At the r2SCAN ΔSCF on r2SCAN+rVV10 geometries level, an N atom (in C3H8N; bonded to 2 C, and to Ti of the surface) of the adsorbed product of the step Hf(NEtMe)4 → Hf(NEtMe)3* + NEtMe* on clean (100)-oriented TiN surface (coverage = 0.86/nm2) (remark: not checked against measurements; the product may have lower forms) shows an initial-state part of the N 1s shift (relative to N bonded to 2 C and Hf in gaseous Hf(NEtMe)4, after adding the adsorbate-free surface's work function) of -0.10 eV.